Computed values

Formula & Symmetry & Case & Theory & Relative Si-p weight at the valence band edge of the isolated layer [%] & In s-orbital character of the CBM in the freestanding monolayer [%] & In p contribution to the monolayer conduction band minimum [%] & Se s-orbital character of the CBM in the freestanding monolayer [%] & Se p contribution to the monolayer conduction band minimum [%] & Si s-orbital character of the CBM in the freestanding monolayer [%] \\
\hline
InSiSe3 & R-3 & orbitals: In Se Si & r2SCAN+rVV10 & 0.0 & 35 & 0.0 & 11 & 35 & 12 \\